Simulation summary

Task: estimate the RPBE//rev-vdW-DF2 result for the reaction Rh(MeCp)(chd)* → Rh(cyclo[C(CH2)CHCHCHCH])(chd)* + H* on Rh(100) (chd: 1,3-cyclohexadiene) (remark: this method puts whole depositions too far uphill; an adsorbed state has a lower form, perhaps behind a barrier; an adsorbate's ring lies on the surface, and has nearly left its metal).
Answer: energy of reaction with all species adsorbed separately -1.87 eV

Q: What does HSE06 give for a chlorine dopant on an oxygen site complexed with an iron dopant on a gallium site in monoclinic gallium sesquioxide (charge +1, spin 5/2, on the O site with 3 Ga at a mean 1.91 Å and the Ga site with 6 O at a mean 2.00 Å, about C1 symmetry, nucleus: O with 2 Ga at 1.84 to 1.95 Å and 1 Fe at 1.95 Å, 1.95 Å from the atom with the most spin)?
A: The p-orbital spin population in the atom's PAW sphere is 0.118 electrons.

Q: What does G0W0@ωB97X-D3(BJ)//ωB97X-D3(BJ) give for gaseous P(OEt)2 (name: diethoxophosphorus) (remark: not checked against measurements)?
A: The binding energy of occupied level 19 counted down from the HOMO, degenerate levels counted once is 21.0 eV, the binding energy of occupied level 20 counted down from the HOMO, degenerate levels counted once is 24.6 eV, the binding energy of occupied level 21 counted down from the HOMO, degenerate levels counted once is 31.1 eV and the binding energy of occupied level 22 counted down from the HOMO, degenerate levels counted once is 32.1 eV.

Task: estimate the ωB97X-D3(BJ) result for the product complex of the gas-phase ligand exchange Rh(C2H4)2(acac) + GeH4 → RhH(C2H4)2 + GeH3OC(CH3)(CHC(CH3)(O)) (singlet; acac: acetylacetonate).
Answer: Ge–O distance (bond formed in the reaction) 1.84 Å and Mayer bond order of the Ge–O bond formed in the reaction 0.92

Q: What does PBEsol (partly with r²SCAN force constants) + T-matrix and Boltzmann transport give for carbon at an interstitial site in sapphire (aluminum(III) oxide) (direction-averaged, defect charge -2, carrier-phonon scattering not included) (remark: the same calculation in r2SCAN missed its lab check on dopants that give free carriers; the defect's scattering is probably a little low)?
A: The critical defect concentration for a 10% drop in κ_L at 300 K is 2.2e+19 cm⁻³ and the critical defect concentration for a 50% drop in κ_L at 300 K is 3.1e+20 cm⁻³.

Q: What does LAK on r²SCAN geometries give for an O atom (bonded to 2 Ga and 1 Zn; to 3 Ga and 1 Zn without the defect; 1.86 Å from the defect) at an O vacancy (charge +2; the missing O was bonded to 2 Ga and 1 Zn; nearest metals Ga at 1.6 Å, Ga at 2.0 Å, Zn at 2.0 Å, Zn at 3.0 Å and Zn at 3.4 Å) in amorphous oxide of Ga and Zn in the atomic ratio 1:1 (remark: such values missed their lab check; a learned potential made the glass; includes a lasting rearrangement of the glass)?
A: The electric quadrupole coupling constant C_Q of the O-17 nucleus is 5.04 MHz.

Task: estimate the ωB97M-V//ωB97X-D3(BJ) result for the gas-phase dissociative ionization e⁻ + LaH(OiPr)2 → La(OiPr)2⁺ + H + 2 e⁻ (remark: not checked against measurements).
Answer: thermochemical threshold E_th(0 K) 7.52 eV

Task: estimate the TASK result for an O vacancy plus added NH near the interface between amorphous HfO2 and the amorphous InGaZn4O7 beneath it (depth in a-InGaZn4O7 = 0.6 Å, relative to interface 1) (remark: one site in one model; the glass itself may hold the carrier; the passivant doesn't stay bonded at the defect; includes a wider rearrangement of the stack; an unsure charge correction; its depth differs with its charge; the same calculation in HSE06 missed its lab check).
Answer: (+6/0) charge transition level above the a-InGaZn4O7 VBM 0.81 eV